Calculated properties

- Au2 Pd1 Sr8 (space group C2/m): DFT (r2SCAN) modulus of elasticity in shear 8.9 GPa, modulus of elasticity in tension 23.5 GPa, Poisson ratio (ν) 0.32, density 4.29 g/cm^3, bulk modulus of elasticity 21.5 GPa, universal anisotropy index A^U 1.0